Simulation summary

r2SCAN+rVV10//rev-vdW-DF2 gives solid Zr(C5H4Me)2Cl2 (molecular crystal, space group Pnma, 4 formula units per primitive cell, hypothetical packing copied from the Hf analogue) (remark: the same calculation in rev-vdW-DF2 missed its lab check on differences between like compounds) a vibrationless sublimation energy Δ_subE at 0 K of 127.7 kJ mol⁻¹ and an enthalpy of sublimation at 298 K of 122.6 kJ mol⁻¹. r2SCAN+rVV10//rev-vdW-DF2 predicts that the sublimation Ga2(NEt2)2(tBu)2Cl2(s) → Ga2(NEt2)2(tBu)2Cl2(g) (molecular crystal, space group P-1, 1 formula unit per primitive cell) (remark: the same calculation in rev-vdW-DF2 missed its lab check on differences between like compounds) has a vibrationless sublimation energy Δ_subE at 0 K of 142.6 kJ mol⁻¹ and an enthalpy of sublimation at 298 K of 139.7 kJ mol⁻¹. PBE0-D4//rev-vdW-DF2 gives the sublimation 1/2 Mo2Cl10(s) → MoCl5(g) (molecular crystal, space group Pnma, 4 formula units per primitive cell) (remark: the same calculation in rev-vdW-DF2 missed its lab check on differences between like compounds; the crystal's electronic state is unsure) a vibrationless sublimation energy Δ_subE at 0 K of 85.7 kJ mol⁻¹ and an enthalpy of sublimation at 298 K of 80.9 kJ mol⁻¹. r2SCAN+rVV10//rev-vdW-DF2 predicts that solid In(C13H20N2O2)Cl (C13H20N2O2 has SMILES CC([O-])=CC(C)=NCCCN=C(C)C=C(C)[O-]) (molecular crystal, space group P-1, 4 formula units per primitive cell) (remark: the same calculation in rev-vdW-DF2 missed its lab check on differences between like compounds) has a vibrationless sublimation energy Δ_subE at 0 K of 160.4 kJ mol⁻¹ and a latent heat of sublimation at 298 K, estimated by subtracting 2RT from the static energy of 155.5 kJ mol⁻¹. rev-vdW-DF2 predicts that the sublimation 1/4 Zn4(dmae)4(Et)4(s) → ZnC6H15NO(g) (molecular crystal, space group P21/c, 4 formula units per primitive cell, an ordered model of a disordered crystal) (remark: this method missed its lab check on differences between like compounds; this functional's sublimation energies depend on the pseudopotentials) has a vibrationless sublimation energy Δ_subE at 0 K of 128.3 kJ mol⁻¹ and a latent heat of sublimation at 298 K, estimated by subtracting 2RT from the static energy of 123.4 kJ mol⁻¹. PBE0-D4//rev-vdW-DF2 predicts that the formation of one gas-phase W2F8S2 molecule from 2 formula units of solid WSF4 (chain structure, space group Pca21, 8 formula units per primitive cell) (remark: the same calculation in rev-vdW-DF2 missed its lab check on differences between like compounds) has a vibrationless sublimation energy Δ_subE at 0 K of 110.9 kJ mol⁻¹ and an enthalpy of sublimation at 298 K of 106.3 kJ mol⁻¹. rev-vdW-DF2 gives solid Hf(C8H13O3)2(OiPr)2 (C8H13O3 has SMILES CC([O-])=CC(=O)OC(C)(C)C) (molecular crystal, space group C2/c, 2 formula units per primitive cell) (remark: this method missed its lab check on differences between like compounds; this functional's sublimation energies depend on the pseudopotentials) a vibrationless sublimation energy Δ_subE at 0 K of 141.9 kJ mol⁻¹, an enthalpy of sublimation at 298 K of 138.3 kJ mol⁻¹, an energy required to separate the crystal into isolated molecules frozen at their crystal geometry of 151.6 kJ mol⁻¹ and a negative of the monomer deformation energy in the crystal (−E_def) of -9.7 kJ mol⁻¹. r2SCAN-D4//rev-vdW-DF2 predicts that solid Hf(C5H4SiMe3)(C7H7) (C5H4SiMe3 has SMILES C[Si](C)(C)c1cc[cH-]c1, C7H7 has SMILES C1=CC=C[CH-]C=C1) (molecular crystal, space group P21/c, 4 formula units per primitive cell, hypothetical packing copied from the Zr analogue) (remark: the same calculation in rev-vdW-DF2 missed its lab check on differences between like compounds) has a vibrationless sublimation energy Δ_subE at 0 K of 103.3 kJ mol⁻¹, an enthalpy of sublimation at 298 K of 97.7 kJ mol⁻¹ and a D4 London dispersion contribution to the sublimation energy (no vibrations) of 65.3 kJ mol⁻¹. r2SCAN+rVV10//rev-vdW-DF2 gives the sublimation Al2(dmap)2(Me)4(s) → Al2(dmap)2(Me)4(g) (molecular crystal, space group P21/c, 4 formula units per primitive cell, hypothetical packing copied from the In analogue, an ordered model of a disordered crystal) (remark: the same calculation in rev-vdW-DF2 missed its lab check on differences between like compounds) a vibrationless sublimation energy Δ_subE at 0 K of 128.1 kJ mol⁻¹ and a latent heat of sublimation at 298 K, estimated by subtracting 2RT from the static energy of 123.1 kJ mol⁻¹. PBE0-D4//rev-vdW-DF2 predicts that solid C5H10Si (SMILES C#C[Si](C)(C)C) (molecular crystal, space group P21, 6 formula units per primitive cell) (remark: the same calculation in rev-vdW-DF2 missed its lab check on differences between like compounds) has a vibrationless sublimation energy Δ_subE at 0 K of 50.9 kJ mol⁻¹, an enthalpy of sublimation at 298 K of 46.7 kJ mol⁻¹ and a D4 London dispersion contribution to the sublimation energy (no vibrations) of 50.7 kJ mol⁻¹. PBE0-D4//rev-vdW-DF2 gives the process 1/2 Sn2F4 (solid) → SnF2 (gas) (molecules joined by long bonds, space group C2/c, 4 formula units per primitive cell) (remark: the same calculation in rev-vdW-DF2 missed its lab check on differences between like compounds) a vibrationless sublimation energy Δ_subE at 0 K of 174.5 kJ mol⁻¹ and an enthalpy of sublimation at 298 K of 170.5 kJ mol⁻¹. r2SCAN+rVV10//rev-vdW-DF2 gives solid W(C3H5N)(MeCN)Cl4 (C3H5N has SMILES C=CC[N-2]) (molecular crystal, space group P21, 2 formula units per primitive cell, an ordered model of a disordered crystal) (remark: the same calculation in rev-vdW-DF2 missed its lab check on differences between like compounds; a free molecule has an imaginary mode) a vibrationless sublimation energy Δ_subE at 0 K of 144.1 kJ mol⁻¹ and an enthalpy of sublimation at 298 K of 139.9 kJ mol⁻¹.